Compound; Space group; Functional; Remark; Magnetic moment per atom [μB/atom]
Ti3Pd4Zn4; Immm, No. 71; r2SCAN meta-GGA; -; 0.00
chalcopyrite zinc tin antimonide; -; r²SCAN+rVV10; -; 0.00
indium tantalate; C2/m, No. 12; r2SCAN meta-GGA; -; 0.00
CsCl-type LiAg; Pm-3m, No. 221; r2SCAN meta-GGA; -; 0.00
CuCd2AlS4; Pmn2_1, No. 31; HSE06+D3; -; 0.00
HgGa4Sb4Te; R3m, No. 160; r²SCANh; -; 0.00
Y11Al20VO48; F222; r2SCAN meta-GGA; the magnetic order is undecided; 0.03
WMo2O8; Cmmm; r²SCAN+rVV10; the magnetic order is undecided; 0.06
η-Nb3Ni2Si; -; DFT (PBEsol); -; 0.00
Mg15Sn16GeP32; I-4, No. 82; r²SCANh; -; 0.00
Np2IrZnGe2; Pmc2_1, No. 26; r2SCAN meta-GGA; the magnetic order is undecided; 1.22
Tl7CuSn8P8S32; P1, No. 1; HSEsol; -; 0.00
Hf6CoGa2; P-62m, No. 189; DFT (PBEsol); -; 0.00
β-magnesium silver antimonide; -; r2SCAN meta-GGA; -; 0.00
Ag16In7B8AsS32; I-4, No. 82; HSE06 hybrid DFT; -; 0.00
ZrTiMo; I4mm, No. 107; r2SCAN meta-GGA; the magnetic order is undecided; 0.22
YIn3N4; Cm, No. 8; r2SCAN meta-GGA; -; 0.00
Li2BaGeS4; I-42m; r2SCAN meta-GGA; -; 0.00
CrTa2O6; P42/mnm; r²SCAN+rVV10; -; 0.00
triclinic bismuth niobate; -; r²SCAN+rVV10; -; 0.00
K2Zn5As4; Cmcm, No. 63; r²SCAN+rVV10; -; 0.00
CsNbN2; I-42d; r²SCAN+rVV10; -; 0.00
Ba15CaCu8O24; C2; HSE06 hybrid DFT; the magnetic order is undecided; 0.00
Y4C; P-3m1; r2SCAN meta-GGA; the magnetic order is undecided; 0.32